First-principles data

Within HSEsol, Sr4PbO5 (strontium lead oxide) (I4) is found to have a net magnetic moment μ of 0.00 Bohr magnetons per atom.

Within r²SCAN+rVV10, K2O6SiTe (R3) is found to have a net magnetic moment μ of 0.00 Bohr magnetons per atom.

Within DFT-PBEsol, Ba6AgS5 (barium silver sulfide) (P-3m1) is found to have a net magnetic moment μ of 0.00 Bohr magnetons per atom.

Within DFT (r2SCAN), CuPt3O4 (copper platinum oxide) (Cmmm) (remark: the magnetic order is undecided) is found to have a net magnetic moment μ of 0.07 Bohr magnetons per atom.

As4Be9Te6Zn3 (C222) was studied in hybrid DFT (HSE06), where its net magnetic moment μ equals 0.00 Bohr magnetons per atom.

Within DFT (r2SCAN), Ca2CdO3 (Cmcm) is found to have a net magnetic moment μ of 0.00 Bohr magnetons per atom.

Within DFT (r2SCAN), Zr3In2C2 (R-3m) is found to have a net magnetic moment μ of 0.00 Bohr magnetons per atom.

Within DFT (r2SCAN), TlAgMgCdSe4 (P2221) is found to have a net magnetic moment μ of 0.00 Bohr magnetons per atom.

Na10H(CH3)(CN2)4 (P-1) was studied in r²SCAN+rVV10, where its net magnetic moment μ equals 0.00 Bohr magnetons per atom.

Within vdW-DF-cx, TiTe3 (P21/m) is found to have a net magnetic moment μ of 0.00 Bohr magnetons per atom.

ordered Mg0.25Zn0.75O (Pmc2_1) was studied in r²SCANh, where its net magnetic moment μ equals 0.00 Bohr magnetons per atom.

Within r²SCAN+rVV10, C5CaMg2Mn2N10 (C2/m) is found to have a net magnetic moment μ of 0.00 Bohr magnetons per atom.

Within DFT (r2SCAN), Dy4Zn3Al3As9 (dysprosium zinc aluminum arsenide) (P-3m1) (remark: 4f moments left out) is found to have a net magnetic moment μ of 0.00 Bohr magnetons per atom.

Within r²SCAN+rVV10, S2Sb3Te2 (C2/m) is found to have a net magnetic moment μ of 0.00 Bohr magnetons per atom.

Within DFT (r2SCAN), CsN21O6Ti24 (C2/m) is found to have a net magnetic moment μ of 0.00 Bohr magnetons per atom.

elpasolite Cl6Cs2NaSb was studied in r²SCAN+rVV10, where its net magnetic moment μ equals 0.00 Bohr magnetons per atom.

TiW2B4 (titanium tungsten boride) (Pmma) was studied in DFT (r2SCAN), where its net magnetic moment μ equals 0.00 Bohr magnetons per atom.

Within r²SCAN+U, MgO6Si2V (C2/c) is found to have a net magnetic moment μ of 0.00 Bohr magnetons per atom.

Bi2NiO4 (P4/ncc) was studied in DFT (r2SCAN), where its net magnetic moment μ equals 0.00 Bohr magnetons per atom.

As17H17S23 (P1) was studied in r²SCAN+rVV10, where its net magnetic moment μ equals 0.00 Bohr magnetons per atom.

OSe3Si (P3_1) was studied in r²SCAN+rVV10, where its net magnetic moment μ equals 0.00 Bohr magnetons per atom.

intermetallic CsBaAu3 (Pmmn) was studied in DFT (r2SCAN), where its net magnetic moment μ equals 0.00 Bohr magnetons per atom.

B4KN4 (P-6m2) was studied in r²SCAN+rVV10, where its net magnetic moment μ equals 0.00 Bohr magnetons per atom.

Within DFT (r2SCAN), Ba9Sc2Hf6O23F2 (I-4m2) is found to have a net magnetic moment μ of 0.00 Bohr magnetons per atom.